Within r2SCAN+rVV10, TiO2:Te (α-PbO2 structure, 1 Te_Ti in the 16-f.u. cell) (fully relaxed, space group C2) (remark: not checked against measurements; the α-PbO2-type cell's phonons weren't tested) is found to have a mean bond length of Ti of 1.943 Å, an effective coordination number of Ti of 5.5, a mean bond length of Te of 2.089 Å and an effective coordination number of Te of 5.8. Within r2SCAN+rVV10, anatase TiO2 with 1 Mg for Ti and 1 W for Ti in 8 formula units (lowest arrangement found, stress-free, space group P-42m) (remark: not checked against measurements) is found to have a mean bond length of Ti of 1.945 Å, a shortest bond of Ti of 1.865 Å, an effective coordination number of Ti of 5.9, a largest displacement of Ti from its ideal site of 0.08 Å, a mean bond length of Mg of 2.034 Å and a shortest bond of Mg of 2.015 Å. Within r2SCAN+rVV10, α-PbO2-type TiO2 with 1 Sr for Ti and 2 F for O in 8 formula units (lowest arrangement found, stress-free, space group P1) (remark: not checked against measurements; the α-PbO2-type cell is partly reconstructed; the α-PbO2-type cell's phonons weren't tested) is found to have a mean bond length of Ti of 1.906 Å, an effective coordination number of Ti of 4.9, a mean bond length of Sr of 2.484 Å and an effective coordination number of Sr of 6.8. α-PbO2-type TiO2 with 2 Ga for Ti and 1 O vacancy in 8 formula units (lowest arrangement found, stress-free, space group P1) was studied in r2SCAN+rVV10 (remark: not checked against measurements; the α-PbO2-type cell's phonons weren't tested), where its mean bond length of Ti equals 1.932 Å, its effective coordination number of Ti equals 5.4, its mean bond length of Ga equals 1.921 Å and its effective coordination number of Ga equals 4.9. Within r2SCAN+rVV10, Sr-doped anatase TiO2 with 2 Sr substituting for Ti and 2 oxygen vacancies per 8 formula units (lowest-energy config. found, stress = 0, SG P-1) (remark: not checked against measurements; the anatase cell is probably only metastable; the anatase cell is partly reconstructed) is found to have a mean bond length of Ti of 1.870 Å, an effective coordination number of Ti of 4.5, a mean bond length of Sr of 2.474 Å and an effective coordination number of Sr of 5.9. rutile TiO2 codoped with 1 Be_Ti and 2 F_O per 8 f.u. (minimum-energy configuration among those examined, no residual stress, sp. gr. Cm) was studied in r2SCAN+rVV10 (remark: not checked against measurements), where its mean bond length of Ti equals 1.943 Å, its shortest bond of Ti equals 1.819 Å, its effective coordination number of Ti equals 5.8, its largest displacement of Ti from its ideal site equals 0.12 Å, its mean bond length of Be equals 1.567 Å and its shortest bond of Be equals 1.539 Å. rutile TiO2 with 1 Ca for Ti and 1 O vacancy in 12 formula units (lowest arrangement found, stress-free, space group Pm) was studied in r2SCAN+rVV10 (remark: not checked against measurements; the rutile cell is partly reconstructed; the rutile cell can't hold a distortion that may lower it), where its mean bond length of Ti equals 1.937 Å, its shortest bond of Ti equals 1.727 Å, its effective coordination number of Ti equals 5.5, its largest displacement of Ti from its ideal site equals 0.47 Å, its mean bond length of Ca equals 2.227 Å and its shortest bond of Ca equals 2.133 Å. a (101) superlattice of rutile TiO2 and SnO2 (2 and 1 cation planes in turn, stress-free, space group P21/c) was studied in r2SCAN+rVV10 (remark: not checked against measurements; the rutile cell can't hold a distortion that may lower it), where its mean bond length of Ti equals 1.950 Å, its shortest bond of Ti equals 1.887 Å, its effective coordination number of Ti equals 5.6, its largest displacement of Ti from its ideal site equals 0.15 Å, its mean bond length of Sn equals 2.048 Å and its shortest bond of Sn equals 2.027 Å.